compound	system	functional	remark	result
a-InGaZnO4 (cooling rate 3 K/ps)	Zn atom (neighbours O at 1.92, 1.94, 2.01 and 2.07 Å; H at 1.83 Å; nearest metal Zn at 2.90 Å; 1.83 Å from the defect) at interstitial H (charge 0; as H on metal; nearest metals Zn at 1.8 Å, Ga at 2.2 Å, Zn at 2.4 Å, Zn at 2.6 Å and Ga at 2.7 Å)	LAK on r2SCAN geometries	a learned potential made the glass; this form is never the stable one in HSE06	Ns↑ − Ns↓ in the atom's PAW sphere -0.011 electrons; spin-up minus spin-down p occupancy of the atom's PAW sphere -0.002 electrons; d component of the site-projected spin magnetisation (PAW sphere) 0.065 electrons
amorphous SiO2 with 4.1 Si-CH3 per nm²	recoil ejection of O from the surface, 1.45 nm² slab at 0 K, O launched at 10.5 eV along the outward normal from 1.86 Å below the top atom, 2 bonds to substrate Si, single run	r2SCAN molecular dynamics	a learned potential made the glass	ΔE_pot at 86.98 fs 9.40 eV; ΔE_pot at 107.98 fs 9.47 eV; ΔE_pot at 127.48 fs 9.15 eV